Calculated properties

Cr2GaN MAX phase
functional: DFT-HSE06
computed energy band gap: 0.0 eV

C4H12Br2CuN20 [P4nc, #104]
functional: HISS
computed energy band gap: 4.2 eV

AgCl (silver chloride) [R3m, #160]
functional: DD-r2SCANH
computed energy band gap: 3.5 eV
expt.: AgCl (Fm-3m): band gap 3.2 eV (indirect)

CO2 [P42/mnm, #136], P = 1 GPa
functional: GW (G0W0 from r2SCAN)
computed energy band gap: 10.7 eV

HgZnTe2 (mercury zinc telluride) [P3m1, #156]
functional: LC-ωPBE
computed energy band gap: 5.1 eV

InGa4AlP6 (indium gallium aluminum phosphide) [Pmm2, #25]
functional: WC
computed energy band gap: 1.4 eV

PbTaNbV2O11 [R3m]
functional: DFT-PBEsol
computed energy band gap: 2.4 eV

alpha-PbO [P4/nmm, #129]
functional: DFT (LDA)
computed energy band gap: 1.0 eV
expt.: band gap 1.92 eV (α-PbO litharge, tetragonal)